Calculated properties

When HfRbCsCl₆ (F4̄3m) is calculated with DFT (r2SCAN), the mean electronic relative permittivity is 2.756, the long-wavelength refractive index (mean over directions) is 1.660 and the birefringence (extraordinary less ordinary index) is 0.000.
We ran DFT (PBEsol) on InAgSe₂O₈ (C2/m) (remark: doubtful) and found that its mean electronic relative permittivity is 4.012 and its long-wavelength refractive index (mean over directions) is 2.003.
When Cs₂GeF₂Cl₄ (I4/mmm) (1 GPa) is calculated with DFT (PBEsol), the mean electronic relative permittivity is 2.778, the long-wavelength refractive index (mean over directions) is 1.667 and the birefringence (extraordinary less ordinary index) is -0.071.
We ran DFT (PBEsol) on PtSrO₃ (Cmcm) (remark: doubtful) and found that its mean electronic relative permittivity is 7.423 and its long-wavelength refractive index (mean over directions) is 2.724.
We ran AM05 on Sr2AlTaO6 (Fm-3m) (on the lattice of Ba2AlTaO6) and found that its mean electronic relative permittivity is 4.374, its long-wavelength refractive index (mean over directions) is 2.091 and its birefringence (extraordinary less ordinary index) is 0.000.
When Mg3Zn3S2Se2Te2 (C2) is calculated with DFT (PBEsol), the mean electronic relative permittivity is 6.228 and the long-wavelength refractive index (mean over directions) is 2.495.
We ran DFT (PBEsol) on AuPb₂I₇ (P1̄) (remark: doubtful) and found that its mean electronic relative permittivity is 9.041 and its long-wavelength refractive index (mean over directions) is 3.007.
We ran DFT (PBEsol) on Li2TlGaTe4 (I-4) (remark: doubtful) and found that its mean electronic relative permittivity is 8.945 and its long-wavelength refractive index (mean over directions) is 2.991.
We ran r2SCAN+D4 on AgRb₅O₂Te (P4/mmm) and found that its mean electronic relative permittivity is 3.231 and its long-wavelength refractive index (mean over directions) is 1.798.
When InCuMg₂S₄ (I4̄2m) is calculated with DFT (LDA) (remark: doubtful), the mean electronic relative permittivity is 6.402 and the long-wavelength refractive index (mean over directions) is 2.530.
We ran r2SCAN+D4 on Ag2ZnSiS4 (Pmn21) and found that its mean electronic relative permittivity is 5.815 and its long-wavelength refractive index (mean over directions) is 2.412.
When Ga₂InLuN₄ (P3m1) is calculated with DFT (PBEsol) (remark: doubtful), the mean electronic relative permittivity is 7.000, the mean lattice thermal conductivity at 300 K is 37.13 W/(m K), the lattice thermal conductivity across the c axis at 300 K is 46.80 W/(m K), the lattice thermal conductivity along the c axis at 300 K is 17.79 W/(m K), the mean lattice thermal conductivity at 300 K with a single isotope of each element is 38.13 W/(m K) and the long-wavelength refractive index (mean over directions) is 2.646.
We ran r2SCAN+D3(BJ) on B6Sb5P (P31m) (remark: doubtful) and found that its mean electronic relative permittivity is 10.48 and its long-wavelength refractive index (mean over directions) is 3.237.
We ran r2SCAN+D4 on Sr3CaO4 (P-43m) and found that its mean electronic relative permittivity is 3.151, its long-wavelength refractive index (mean over directions) is 1.775 and its birefringence (extraordinary less ordinary index) is 0.000.
When CsLaSe2O8 (P-3m1) is calculated with DFT (r2SCAN), the mean electronic relative permittivity is 2.479, the long-wavelength refractive index (mean over directions) is 1.575 and the birefringence (extraordinary less ordinary index) is -0.022.
We ran DFT (PBEsol) on K2CdPbO4 (P2/m) (remark: doubtful) and found that its mean electronic relative permittivity is 4.537 and its long-wavelength refractive index (mean over directions) is 2.130.